amorphous SiO2 with 1.4 free OH per nm², one impact of a neutral 25 eV Ne atom, incident along the normal, on a line that passes 0.34 Å from O 0.6 Å below the top and 1.46 Å from Si 1.2 Å below the top, slab at 0 K, depths below the host's highest atom, negative above it / r2SCAN molecular dynamics (remark: the total energy wasn't well conserved; one trajectory, not a mean; a learned potential made the glass) / total kinetic energy of the slab atoms after 365.4 fs 7.16 eV
bare W(100), one impact of a neutral 25 eV He atom, incident along the normal, on a line that passes 1.18 Å from W at the top and 1.79 Å from W at the top, slab at 0 K, depths below the host's highest atom, negative above it / r2SCAN molecular dynamics (remark: one trajectory, not a mean) / total kinetic energy of the slab atoms after 212.7 fs 7.04 eV / total kinetic energy of the slab atoms after 255.4 fs 8.21 eV / total kinetic energy of the slab atoms after 339.4 fs 6.31 eV
Si(100)-(2×1) surface with all dimers doubly occupied by Br (one per dimer atom), one impact of a neutral 25 eV Kr atom, incident along the normal, aimed at a point 0.1 Å from the highest Si atom, on a line that passes 0.77 Å from Br 2.1 Å above the top and 0.10 Å from Si at the top, slab at 0 K, depths below the host's highest atom, negative above it / r2SCAN molecular dynamics (remark: one trajectory, not a mean) / total kinetic energy of the slab atoms after 59.9 fs 17.57 eV / total kinetic energy of the slab atoms after 90.3 fs 17.39 eV / total kinetic energy of the slab atoms after 215 fs 6.64 eV / total kinetic energy of the slab atoms after 340.5 fs 8.13 eV / total kinetic energy of the slab atoms after 424.5 fs 6.77 eV / total kinetic energy of the slab atoms after 550.5 fs 5.99 eV
1L-WS₂, one impact of a neutral 15 eV Ar atom, incident along the normal, on a line that passes 0.49 Å from S at the top and 1.42 Å from W 1.6 Å below the top, slab at 0 K, depths below the host's highest atom, negative above it / r2SCAN molecular dynamics (remark: one trajectory, not a mean) / total kinetic energy of the slab atoms after 578.9 fs 3.09 eV
pristine Ru(0001), one impact of a neutral 25 eV Ar atom, incident along the normal, on a line that passes 1.49 Å from Ru at the top and 1.54 Å from Ru at the top, slab at 0 K, depths below the host's highest atom, negative above it / r2SCAN molecular dynamics (remark: one trajectory, not a mean) / total kinetic energy of the slab atoms after 204.6 fs 13.86 eV / total kinetic energy of the slab atoms after 330.4 fs 5.40 eV
1L-WSe₂, one impact of a neutral 25 eV Ar atom, incident along the normal, on a line that passes 0.51 Å from Se at the top and 1.48 Å from W 1.7 Å below the top, slab at 0 K, depths below the host's highest atom, negative above it / r2SCAN molecular dynamics (remark: one trajectory, not a mean) / total kinetic energy of the slab atoms after 1.2 fs 0.00 eV / total kinetic energy of the slab atoms after 7.1 fs 0.00 eV / total kinetic energy of the slab atoms after 13 fs 0.00 eV / total kinetic energy of the slab atoms after 19.3 fs 0.18 eV / total kinetic energy of the slab atoms after 27.1 fs 4.74 eV / total kinetic energy of the slab atoms after 28.8 fs 7.03 eV